Relaxed structures from a DFT study of Cd on Si's site at the 90° Shockley partial in Si (Fd-3m)

They can include metastable forms and reference structures, such as a clean host or a free molecule. Learned potentials proposed many of the starting structures, and made any amorphous part.

The defect in the dipole's cell (CdSi575, charge -2), relaxed in r2SCAN:
576
Lattice="18.8602 -18.9094 0.0129 21.0645 18.9094 -0.0214 0 0 15.3992" pbc="T T T"
Si 19.642 -16.147 0.017
Si 21.828 -15.347 0.018
Si 21.736 -12.99 0.012
Si 17.286 -12.202 0.014
Si 23.921 -12.161 0.012
Si 10.545 -9.892 0.009
Si 17.263 -9.835 0.01
Si 23.899 -9.819 0.008
Si 19.488 -9.05 0.011
Si 19.524 -6.689 0.011
Si 26.129 -6.7 0.001
Si 8.259 -5.887 0.007
Si 15.069 -5.898 0.003
Si 21.751 -5.898 0.009
Si 28.34 -5.932 0.024
Si 34.823 -3.662 -0.004
Si 28.388 -3.59 0.032
Si 15.17 -3.533 0.004
Si 21.86 -3.539 0.009
Si 3.677 -2.754 0.019
Si 17.444 -2.757 0.004
Si 24.093 -2.745 0.002
Si 17.742 -0.408 0.013
Si 1.079 0.398 0.031
Si 19.98 0.398 -0.005
Si 20.255 2.748 0.006
Si 26.968 2.718 0.008
Si 34.045 2.708 -0.006
Si 7.339 2.79 0.001
Si 13.742 2.892 0.016
Si 22.501 3.544 0.006
Si 36.241 3.541 0.02
Si 15.951 3.602 0.007
Si 29.325 5.818 0.041
Si 16.015 5.937 0.01
Si 22.616 5.903 0.004
Si 18.226 6.706 0.003
Si 24.861 6.678 0.005
Si 24.892 9.046 0.003
Si 11.643 9.06 -0.008
Si 18.249 9.052 0.006
Si 13.849 9.822 0.026
Si 20.456 9.848 -0.001
Si 27.128 9.831 0.012
Si 20.421 12.204 -0.002
Si 27.1 12.205 -0.001
Si 16.028 12.921 -0.002
Si 22.629 12.997 -0.005
Si 22.534 15.355 -0.007
Si 18.108 16.131 -0.006
Si 3.345 -0.395 0.08
Si 7.629 0.427 0.07
Si 29.216 3.456 0.119
Si 13.828 12.154 0.059
Si 30.606 -2.889 0.18
Si 13.349 0.609 0.263
Si 31.153 -0.662 0.679
Si 11.135 0.614 1.254
Si 33.351 -0.626 1.673
Si 11.721 -3.427 1.804
Si 10.577 2.865 1.758
Si 16.346 -16.142 1.947
Si 18.422 -12.986 1.936
Si 25.023 -12.959 1.922
Si 13.888 -12.262 1.929
Si 20.629 -12.195 1.936
Si 13.89 -9.869 1.924
Si 20.6 -9.839 1.933
Si 27.187 -9.82 1.908
Si 16.129 -9.065 1.936
Si 29.405 -9.096 1.928
Si 9.43 -9.048 1.935
Si 22.807 -9.039 1.935
Si 29.404 -6.777 1.935
Si 16.168 -6.688 1.939
Si 22.839 -6.689 1.933
Si 9.436 -6.643 1.927
Si 18.415 -5.908 1.937
Si 25.054 -5.905 1.926
Si 11.687 -5.826 1.866
Si 25.148 -3.552 1.928
Si 4.831 -3.531 1.948
Si 18.522 -3.544 1.94
Si 33.757 -2.915 1.933
Si 20.772 -2.751 1.931
Si 14.059 -2.703 1.907
Si 21.047 -0.4 1.915
Si 27.622 -0.423 1.882
Si 23.315 0.394 1.867
Si 37.715 0.403 1.919
Si 23.583 2.746 1.938
Si 4.076 2.763 1.933
Si 16.964 2.753 1.937
Si 32.712 3.372 1.895
Si 19.188 3.544 1.934
Si 25.86 3.492 1.933
Si 6.227 3.608 1.905
Si 12.709 3.727 1.92
Si 32.712 5.788 1.904
Si 19.296 5.899 1.93
Si 25.983 5.871 1.923
Si 12.733 6.034 1.931
Si 14.948 6.736 1.935
Si 21.52 6.697 1.928
Si 8.341 6.767 1.862
Si 28.256 9.047 1.949
Si 14.954 9.063 1.947
Si 21.555 9.058 1.927
Si 17.155 9.838 1.934
Si 23.78 9.848 1.925
Si 17.121 12.177 1.936
Si 23.753 12.213 1.923
Si 19.309 12.987 1.925
Si 25.977 13.013 1.925
Si 19.212 15.337 1.918
Si 21.396 16.144 1.918
Si 21.082 18.503 1.93
Si 18.539 -15.342 1.951
Si 31.603 -6.032 2.034
Si 27.364 -2.78 1.957
Si 7.057 -2.706 1.955
Si 14.532 -0.375 2.009
Si 4.478 0.416 2
Si 16.749 0.399 1.961
Si 30.34 2.666 2.024
Si 28.242 6.657 1.959
Si 31.586 -3.714 2.104
Si 6.791 -0.339 2.106
Si 29.823 0.344 2.309
Si 11.234 -0.344 3.462
Si 34.252 0.331 3.683
Si 9.47 3.682 3.693
Si 26.091 -9.067 3.84
Si 12.773 -9.038 3.842
Si 12.791 -6.637 3.822
Si 24.081 -2.756 3.849
Si 10.659 -2.65 3.752
Si 24.301 -0.401 3.824
Si 36.566 -0.415 3.788
Si 1.105 0.407 3.848
Si 26.52 0.372 3.775
Si 33.971 2.702 3.805
Si 13.68 2.78 3.826
Si 36.202 3.525 3.828
Si 22.623 5.906 3.85
Si 9.45 6.007 3.764
Si 31.604 6.623 3.843
Si 24.871 6.688 3.842
Si 24.907 9.065 3.847
Si 20.412 12.195 3.85
Si 27.14 12.265 3.85
Si 22.618 12.989 3.846
Si 22.518 15.345 3.842
Si 18.107 16.145 3.841
Si 19.656 -16.143 3.873
Si 21.84 -15.34 3.873
Si 15.057 -13.016 3.851
Si 21.735 -12.99 3.862
Si 17.282 -12.217 3.858
Si 23.926 -12.192 3.857
Si 10.544 -9.88 3.857
Si 17.26 -9.851 3.856
Si 23.892 -9.849 3.856
Si 19.486 -9.061 3.857
Si 19.523 -6.701 3.856
Si 26.097 -6.739 3.851
Si 28.313 -6.037 3.856
Si 15.053 -5.873 3.862
Si 21.748 -5.903 3.856
Si 8.322 -5.805 3.861
Si 28.336 -3.729 3.864
Si 34.82 -3.62 3.886
Si 15.129 -3.496 3.869
Si 21.854 -3.548 3.852
Si 8.311 -3.39 3.852
Si 3.653 -2.76 3.863
Si 17.422 -2.745 3.866
Si 3.335 -0.401 3.871
Si 17.724 -0.396 3.923
Si 13.43 0.422 3.9
Si 19.994 0.394 3.874
Si 20.253 2.747 3.862
Si 26.979 2.704 3.871
Si 7.298 2.893 3.855
Si 22.495 3.542 3.857
Si 15.894 3.551 3.855
Si 29.347 5.817 3.905
Si 15.99 5.902 3.859
Si 18.206 6.683 3.853
Si 11.642 6.772 3.853
Si 18.238 9.032 3.854
Si 11.639 9.091 3.861
Si 13.86 9.805 3.885
Si 20.443 9.839 3.851
Si 27.143 9.878 3.858
Si 13.846 12.124 3.922
Si 16.023 12.948 3.868
Si 30.472 -2.869 4.027
Si 29.329 3.412 3.985
Si 7.704 0.603 4.122
Si 29.913 -0.612 4.524
Si 9.908 0.606 5.123
Si 27.699 -0.609 5.526
Si 10.444 2.85 5.627
Si 11.71 -3.438 5.737
Si 33.414 -0.428 5.721
Si 37.695 0.396 5.708
Si 8.357 6.75 5.715
Si 21.101 18.513 5.745
Si 16.291 -16.154 5.783
Si 18.503 -15.357 5.79
Si 18.41 -12.998 5.787
Si 25.024 -12.942 5.796
Si 13.935 -12.214 5.78
Si 20.619 -12.207 5.787
Si 20.587 -9.851 5.785
Si 13.911 -9.836 5.767
Si 27.196 -9.826 5.761
Si 9.428 -9.052 5.785
Si 16.147 -9.051 5.779
Si 22.796 -9.058 5.78
Si 29.402 -9.063 5.796
Si 16.181 -6.684 5.777
Si 22.821 -6.711 5.782
Si 29.4 -6.741 5.805
Si 9.432 -6.65 5.783
Si 31.605 -6 5.848
Si 18.426 -5.907 5.78
Si 25.031 -5.939 5.777
Si 11.68 -5.836 5.761
Si 25.096 -3.603 5.78
Si 4.815 -3.539 5.779
Si 18.536 -3.548 5.779
Si 27.307 -2.892 5.771
Si 20.786 -2.751 5.78
Si 33.705 -2.794 5.786
Si 7.028 -2.708 5.769
Si 14.018 -2.699 5.817
Si 21.069 -0.402 5.791
Si 4.321 0.409 5.822
Si 16.586 0.403 5.846
Si 23.308 0.403 5.774
Si 16.938 2.746 5.784
Si 4.091 2.775 5.781
Si 23.592 2.755 5.779
Si 19.166 3.536 5.776
Si 25.869 3.525 5.777
Si 32.856 3.498 5.778
Si 6.244 3.632 5.8
Si 12.656 3.582 5.755
Si 12.702 5.927 5.763
Si 19.29 5.894 5.776
Si 25.97 5.894 5.776
Si 32.777 5.874 5.769
Si 14.916 6.688 5.787
Si 21.516 6.692 5.772
Si 28.229 6.665 5.802
Si 14.939 9.025 5.805
Si 21.551 9.052 5.773
Si 28.253 9.053 5.782
Si 17.146 9.811 5.779
Si 23.776 9.841 5.77
Si 17.122 12.152 5.778
Si 23.747 12.205 5.767
Si 19.305 12.988 5.773
Si 25.965 13.011 5.767
Si 19.213 15.346 5.769
Si 21.401 16.15 5.768
Si 31.578 -3.675 5.905
Si 6.529 -0.374 5.882
Si 14.264 -0.338 5.947
Si 30.628 2.68 5.882
Si 31.227 0.371 6.184
Si 9.815 -0.374 7.309
Si 10.409 -2.682 7.595
Si 24.462 -0.407 7.644
Si 26.787 0.334 7.55
Si 34.511 0.373 7.612
Si 9.466 3.676 7.588
Si 9.441 5.998 7.642
Si 19.653 -16.146 7.708
Si 21.838 -15.346 7.712
Si 15.066 -12.999 7.714
Si 21.739 -12.988 7.712
Si 17.288 -12.204 7.714
Si 23.923 -12.159 7.711
Si 10.546 -9.872 7.714
Si 17.261 -9.838 7.711
Si 23.901 -9.817 7.708
Si 12.782 -9.057 7.696
Si 19.487 -9.052 7.71
Si 26.109 -9.034 7.686
Si 12.814 -6.671 7.673
Si 19.522 -6.691 7.711
Si 26.132 -6.694 7.702
Si 8.259 -5.883 7.707
Si 15.07 -5.899 7.704
Si 21.75 -5.9 7.709
Si 28.345 -5.926 7.726
Si 28.391 -3.58 7.736
Si 34.805 -3.634 7.689
Si 8.186 -3.51 7.697
Si 15.17 -3.533 7.703
Si 21.859 -3.541 7.709
Si 3.678 -2.751 7.72
Si 17.444 -2.758 7.704
Si 24.094 -2.749 7.703
Si 17.74 -0.409 7.713
Si 36.722 -0.407 7.667
Si 1.083 0.4 7.73
Si 19.978 0.395 7.695
Si 20.241 2.746 7.698
Si 27.018 2.699 7.666
Si 34.002 2.71 7.723
Si 7.342 2.791 7.702
Si 13.739 2.892 7.718
Si 29.338 3.425 7.729
Si 22.481 3.546 7.691
Si 36.22 3.544 7.704
Si 15.947 3.6 7.71
Si 29.353 5.828 7.716
Si 16.014 5.935 7.712
Si 22.61 5.905 7.698
Si 31.606 6.635 7.698
Si 11.645 6.74 7.684
Si 18.224 6.705 7.703
Si 24.855 6.685 7.699
Si 18.249 9.049 7.705
Si 11.644 9.062 7.693
Si 24.888 9.052 7.697
Si 13.851 9.822 7.726
Si 20.455 9.85 7.699
Si 27.12 9.851 7.699
Si 20.421 12.205 7.697
Si 27.096 12.22 7.692
Si 16.021 12.939 7.691
Si 22.629 12.998 7.694
Si 22.536 15.357 7.692
Si 18.101 16.136 7.691
Si 3.348 -0.393 7.78
Si 7.631 0.428 7.771
Si 13.827 12.154 7.761
Si 30.605 -2.844 7.867
Si 13.348 0.609 7.963
Si 31.135 -0.596 8.382
Si 11.135 0.614 8.955
Si 33.345 -0.605 9.379
Si 11.721 -3.426 9.504
Si 10.577 2.865 9.46
Si 16.353 -16.141 9.626
Si 18.545 -15.341 9.63
Si 18.423 -12.985 9.636
Si 25.024 -12.958 9.623
Si 13.892 -12.258 9.639
Si 20.63 -12.195 9.635
Si 13.892 -9.865 9.63
Si 20.6 -9.838 9.632
Si 27.188 -9.818 9.608
Si 16.131 -9.063 9.639
Si 29.405 -9.092 9.628
Si 9.43 -9.044 9.642
Si 22.808 -9.039 9.634
Si 29.402 -6.772 9.638
Si 16.169 -6.687 9.64
Si 22.84 -6.689 9.633
Si 9.436 -6.64 9.628
Si 18.416 -5.906 9.637
Si 25.054 -5.904 9.628
Si 11.687 -5.824 9.567
Si 25.149 -3.552 9.631
Si 4.832 -3.531 9.648
Si 18.523 -3.543 9.64
Si 33.747 -2.899 9.634
Si 20.774 -2.75 9.631
Si 14.059 -2.702 9.607
Si 21.052 -0.399 9.614
Si 27.632 -0.423 9.598
Si 23.321 0.393 9.565
Si 37.711 0.404 9.618
Si 23.584 2.748 9.597
Si 4.076 2.763 9.632
Si 16.964 2.752 9.637
Si 32.717 3.382 9.648
Si 19.189 3.543 9.632
Si 25.859 3.498 9.588
Si 6.227 3.609 9.605
Si 12.709 3.728 9.623
Si 32.715 5.795 9.624
Si 19.296 5.898 9.628
Si 25.979 5.877 9.609
Si 12.734 6.035 9.632
Si 14.949 6.736 9.636
Si 21.52 6.697 9.626
Si 28.235 6.672 9.636
Si 8.342 6.769 9.562
Si 14.954 9.063 9.648
Si 21.555 9.058 9.626
Si 28.253 9.056 9.615
Si 17.155 9.839 9.627
Si 23.78 9.849 9.623
Si 17.12 12.179 9.624
Si 23.754 12.213 9.622
Si 19.309 12.988 9.623
Si 25.977 13.013 9.625
Si 19.211 15.339 9.615
Si 21.396 16.144 9.614
Si 21.08 18.503 9.625
Si 31.597 -6.013 9.723
Si 27.365 -2.779 9.664
Si 7.057 -2.706 9.655
Si 14.532 -0.375 9.709
Si 4.479 0.416 9.701
Si 16.749 0.398 9.661
Si 30.342 2.677 9.723
Si 31.574 -3.69 9.799
Si 6.792 -0.339 9.806
Si 29.822 0.359 10.057
Si 11.234 -0.345 11.163
Si 34.251 0.334 11.401
Si 9.467 3.682 11.395
Si 26.089 -9.067 11.54
Si 12.772 -9.035 11.546
Si 12.792 -6.636 11.523
Si 10.659 -2.651 11.452
Si 24.311 -0.396 11.525
Si 36.56 -0.418 11.485
Si 1.1 0.406 11.546
Si 26.525 0.39 11.478
Si 26.934 2.732 11.524
Si 34.033 2.712 11.52
Si 13.684 2.78 11.528
Si 22.515 3.54 11.542
Si 36.24 3.527 11.508
Si 22.627 5.905 11.545
Si 9.449 6.007 11.464
Si 24.873 6.684 11.54
Si 24.909 9.061 11.542
Si 20.412 12.194 11.548
Si 27.143 12.253 11.545
Si 22.619 12.987 11.545
Si 22.517 15.343 11.54
Si 18.109 16.145 11.538
Si 19.648 -16.144 11.567
Si 21.833 -15.341 11.569
Si 15.062 -13.013 11.56
Si 21.733 -12.991 11.561
Si 17.283 -12.212 11.559
Si 23.924 -12.193 11.557
Si 10.544 -9.891 11.561
Si 23.891 -9.85 11.556
Si 17.265 -9.846 11.558
Si 19.489 -9.058 11.557
Si 19.526 -6.697 11.557
Si 26.095 -6.74 11.552
Si 28.308 -6.034 11.56
Si 15.054 -5.871 11.563
Si 21.75 -5.9 11.556
Si 8.322 -5.807 11.562
Si 28.339 -3.726 11.57
Si 34.828 -3.636 11.573
Si 15.13 -3.495 11.569
Si 21.857 -3.545 11.553
Si 8.31 -3.392 11.553
Si 3.653 -2.763 11.563
Si 24.083 -2.75 11.55
Si 17.424 -2.743 11.567
Si 3.332 -0.403 11.569
Si 17.727 -0.395 11.622
Si 13.431 0.422 11.6
Si 19.998 0.396 11.572
Si 20.268 2.748 11.554
Si 7.294 2.892 11.556
Si 29.204 3.487 11.581
Si 15.899 3.551 11.557
Si 29.314 5.842 11.567
Si 15.992 5.903 11.559
Si 31.593 6.612 11.559
Si 18.208 6.684 11.552
Si 11.641 6.772 11.552
Si 18.239 9.034 11.55
Si 11.638 9.091 11.56
Si 13.856 9.814 11.58
Si 20.446 9.838 11.551
Si 27.15 9.862 11.551
Si 13.841 12.136 11.614
Si 16.025 12.938 11.556
Si 30.466 -2.855 11.723
Si 7.703 0.602 11.823
Si 29.966 -0.593 12.277
Si 9.907 0.606 12.823
Si 27.727 -0.578 13.231
Si 10.444 2.85 13.327
Si 11.711 -3.438 13.437
Si 33.446 -0.501 13.429
Si 37.692 0.393 13.408
Si 8.355 6.749 13.414
Si 21.097 18.512 13.443
Si 16.298 -16.154 13.484
Si 18.505 -15.358 13.49
Si 18.41 -12.997 13.487
Si 25.022 -12.944 13.495
Si 13.939 -12.181 13.479
Si 20.619 -12.206 13.487
Si 13.933 -9.813 13.467
Si 20.589 -9.849 13.485
Si 27.195 -9.828 13.46
Si 9.428 -9.058 13.486
Si 22.797 -9.055 13.48
Si 29.4 -9.064 13.495
Si 16.16 -9.03 13.479
Si 9.433 -6.655 13.483
Si 16.192 -6.669 13.477
Si 22.824 -6.707 13.482
Si 29.401 -6.743 13.504
Si 31.604 -5.994 13.546
Si 18.433 -5.895 13.48
Si 25.034 -5.932 13.477
Si 11.68 -5.836 13.461
Si 25.106 -3.593 13.48
Si 4.815 -3.549 13.479
Si 18.542 -3.54 13.479
Si 27.314 -2.866 13.47
Si 33.74 -2.84 13.487
Si 7.026 -2.71 13.469
Si 14.019 -2.698 13.517
Si 20.79 -2.744 13.479
Si 21.074 -0.396 13.49
Si 4.317 0.409 13.521
Si 16.591 0.405 13.545
Si 23.31 0.409 13.472
Si 16.952 2.748 13.484
Cd 30.58 2.715 13.545
Si 4.08 2.773 13.481
Si 23.598 2.761 13.478
Si 19.185 3.537 13.476
Si 25.867 3.528 13.475
Si 32.97 3.512 13.458
Si 6.235 3.631 13.5
Si 12.657 3.582 13.454
Si 12.702 5.927 13.462
Si 19.295 5.896 13.476
Si 25.969 5.894 13.476
Si 32.812 5.861 13.464
Si 14.915 6.692 13.485
Si 21.523 6.688 13.472
Si 28.228 6.657 13.503
Si 14.938 9.031 13.5
Si 21.555 9.049 13.473
Si 28.254 9.042 13.484
Si 17.147 9.81 13.477
Si 23.781 9.835 13.47
Si 17.123 12.15 13.473
Si 23.749 12.2 13.467
Si 19.305 12.986 13.472
Si 25.97 12.997 13.468
Si 19.214 15.343 13.466
Si 21.401 16.148 13.466
Si 31.587 -3.672 13.596
Si 6.525 -0.375 13.582
Si 14.268 -0.337 13.646
Si 31.337 0.312 13.932
Si 9.813 -0.375 15.008
Si 26.774 0.353 15.246
Si 10.408 -2.683 15.294
Si 24.459 -0.402 15.344
Si 34.521 0.361 15.306
Si 9.463 3.675 15.286
Si 9.44 5.997 15.341
Si 15.067 -13 15.405
Si 12.779 -9.059 15.391
Si 26.105 -9.038 15.386
Si 12.813 -6.674 15.372
Si 8.185 -3.513 15.396
Si 36.727 -0.413 15.372
Si 31.593 6.61 15.377
Si 11.645 6.738 15.383
